Calculated properties

HfWO5 [Pm] (+2.4% uniaxial strain along [001]) was studied in DFT (PBEsol), where its mean atomic volume equals 14 Å³/atom. Within DFT (PBEsol), NbW2Mo [#99] is found to have a bulk modulus of 276 GPa. Within MACE-MPA-0 (machine-learned potential), Co5Pd3 [#187] is found to have a mean atomic volume of 13 Å³/atom. Within PW91, HfC [#156] (remark: doubtful: it includes the strain energy of another functional's geometry) is found to have a formation energy from the elements of 0.0 eV atom⁻¹. Experiment gives HfC (cubic face-centered, Fm-3m) a formation enthalpy of -55 kcal/mol. InBN2 [#160] was studied in PET-OMat-S (machine-learned potential), where its single-crystal elastic constant C11 equals -183.4 GPa, its single-crystal elastic constant C12 equals 504.8 GPa, its single-crystal elastic constant C13 equals 103.5 GPa, its single-crystal elastic constant C33 equals 488.9 GPa and its single-crystal elastic constant C44 equals 46.45 GPa. WSeTe [Pm] (-1% biaxial strain in the (001) plane) was studied in DFT (PBE), where its computed band gap equals 0.0 eV. Within SCAN, ScZnAlO4 [#160] (ε_biax = -3% in the (0001) plane) (remark: doubtful) is found to have a hole effective mass (harmonic mean over directions) of 1.826 m0. KCrVO4 [#59] was studied in PBE+U, where its mean atomic volume equals 14 Å³/atom.